First-principles data

Calculations on the (11-20) surface of SrPtAl2 in R-3m (4.3 Å film) with HSE06 (remark: doubtful: it includes the strain energy of another functional's geometry) yield a surface energy σ of 1.03 J m⁻². Calculations on the (100) surface of TiNbCN in C2/m (8.7 Å film) with vdW-DF3-opt1 (remark: doubtful: it includes the strain energy of another functional's geometry) yield a surface energy σ of 1.77 J m⁻². With EAM (force field), we obtain for Au₅Pd₄(100) in I4/mmm, #139 (8.5 Å thick) a surface energy σ of 1.41 J m⁻². With PET-OMat-S (machine-learned potential), we obtain for the (100) surface of CrRh8 in I4/mmm (8.0 Å film) a surface energy σ of 2.41 J m⁻². Calculations on the (100) surface of NbCo5 in Cmmm (5.3 Å film) with HSE06 (remark: doubtful: it includes the strain energy of another functional's geometry) yield a surface energy σ of 1.69 J m⁻². With r²SCAN, we obtain for Al₄CoRu₃(100) in I4/mmm, #139 (6.2 Å thick) a surface energy σ of 2.37 J m⁻². With r²SCAN, we obtain for Hf₂RuSi₂(100) in P4/mbm, #127 (18.8 Å thick) a surface energy σ of 2.44 J m⁻². With HISS, we obtain for N₅Ti₆(110) in C2/m, #12 (8.5 Å thick) (remark: doubtful: it includes the strain energy of another functional's geometry) a surface energy σ of 2.69 J m⁻².